Computed values

IrPt₂Zn₄ [Cmmm] was studied in r2SCAN, where its shortest Ir–Zn distance equals 2.58 Å and its shortest Pt–Zn distance equals 2.58 Å.

SrCaBiI [R-3m] was studied in r2SCAN+rVV10, where its shortest Ca–Bi distance equals 3.12 Å and its shortest Sr–I distance equals 3.33 Å.

C₁₄H₁₆N₂O₂ [P2₁] was studied in r2SCAN+rVV10, where its shortest C–H distance equals 1.08 Å, its shortest C–O distance equals 1.21 Å, its shortest C–N distance equals 1.30 Å and its first-neighbor distance r(C–C) equals 1.39 Å.

Within r2SCAN+rVV10, C9H14F6N3P [P-1] is found to have a shortest C–H distance of 1.08 Å, a shortest C–N distance of 1.15 Å and a shortest P–F distance of 1.61 Å.

half-Heusler HoNiSb was studied in r2SCAN, where its shortest Ho–Ni distance equals 2.72 Å and its shortest Ni–Sb distance equals 2.72 Å.

C₁₅H₁₃N₃ [P2₁] was studied in r2SCAN+rVV10, where its shortest C–H distance equals 1.08 Å, its first-neighbor distance r(N–N) equals 1.31 Å, its shortest C–N distance equals 1.34 Å and its first-neighbor distance r(C–C) equals 1.38 Å.

La₅PdGa₄ [P4/mmm] was studied in r2SCAN, where its shortest La–Pd distance equals 3.20 Å and its shortest La–Ga distance equals 3.25 Å.

Within r2SCAN+rVV10, MgCr₂S₄ [P-3m1] is found to have a shortest Cr–S distance of 2.35 Å and a shortest Mg–S distance of 2.55 Å.